First-principles data

Within HSE06, the Sn_Si-V_Si associate in Si (charge -1, spin 1/2, about C2h symmetry, nucleus: Si with 3 Si at 2.34 to 2.40 Å and 1 Sn at 2.84 Å, with the most spin, mean of 4 alike) (remark: sensitive to the k-mesh; the isotropic part lacks core polarization) is found to have a principal ²⁹Si hyperfine value (smallest in size) of -129 MHz, a principal ²⁹Si hyperfine value (middle in size) of -130 MHz and a principal ²⁹Si hyperfine value (largest in size) of -188 MHz.